Simulation summary

HSEsol gives tetragonal Nb<sub>9</sub>AsO<sub>25</sub> in No. 85 (uniaxial strain ∥ [110]: +1.5%) a calculated smallest valence-to-conduction band gap at the same k-point of 3.810 eV. DFT-PBEsol predicts that rhombohedral ordered Ga<sub>0.4</sub>Al<sub>0.6</sub>P in No. 160 (uniaxial strain ∥ [11-20]: +3.6%) has a calculated smallest valence-to-conduction band gap at the same k-point of 1.568 eV. r2SCAN+D3(BJ) predicts that triclinic C<sub>9</sub>H<sub>7</sub>As<sub>3</sub> in No. 2 has a calculated smallest valence-to-conduction band gap at the same k-point of 0.957 eV. hybrid DFT (HSE06) predicts that tetragonal Cu<sub>2</sub>BeGeS<sub>4</sub> in No. 82 (-0.5% equibiaxial strain in (001)) has a calculated smallest valence-to-conduction band gap at the same k-point of 2.548 eV, a median ħω of optical transitions of 7.056 eV, a strain energy of 0.332 meV per atom and an average of the two in-plane principal stresses (tension taken as positive) of -0.582 GPa. DFT (LDA) predicts that monoclinic tetrathiafulvalene (C<sub>6</sub>H<sub>4</sub>S<sub>4</sub>) has a calculated smallest valence-to-conduction band gap at the same k-point of 1.227 eV. HSE06@PBE predicts that orthorhombic MoTa<sub>2</sub>O<sub>8</sub> in No. 35 (+6.75% shear deformation between [010] and [001]) (remark: doubtful: the cells may differ in a second way, such as a distortion that only some of them made, so their differences needn't come from the stated change) has a calculated smallest valence-to-conduction band gap at the same k-point of 3.219 eV. r2SCANh gives trigonal CeNa<sub>2</sub>N<sub>2</sub> in No. 164 a calculated smallest valence-to-conduction band gap at the same k-point of 2.618 eV. DFT-PBEsol predicts that trigonal ZnBaO<sub>2</sub> in No. 152 has a calculated smallest valence-to-conduction band gap at the same k-point of 2.435 eV.